Q: What does PET-OMat-S (machine-learned potential) give for SrCaMoO₅ (space group P1)?
A: The lowest optical phonon at the zone centre (negative if imaginary) is 115.5 cm⁻¹.

Task: estimate the DFT (LDA) result for Bi₂SbS₄ (space group Imma) (+2% uniaxial strain along [100]).
Answer: density of states within about 0.4 eV of the Fermi level 0.350 states/eV per atom

Task: estimate the DFT (r2SCAN) result for Hf₄ZnGaN₂ (space group P6̄m2) (+2% uniaxial strain along [11-20]).
Answer: density of states within about 0.2 eV of the Fermi level 0.290 states/eV per atom, energy relative to the unstrained cell 4.577 meV/atom and uniaxial stress, positive in tension 4.843 GPa

Task: estimate the vdW-DF-C09 result for In₂Ga₂SSe₃ (space group Pm) (remark: doubtful: it includes the strain energy of another functional's geometry).
Answer: formation energy -0.6 eV per atom